U2SbAsSe2 (P21/m), 2 + 2 superlattice | GGA-PBEsol | mean distance from Sb to its 8 nearest neighbours: 3.020 Å | mean distance from As to its 8 nearest neighbours: 2.937 Å